Calculated properties

When the (110) face of Hf-Cu-Zn compound Hf4CuZn3 (P4/mmm, No. 123) (9.1 Å film) is calculated with DFT (r2SCAN), the work function is 4.3 eV.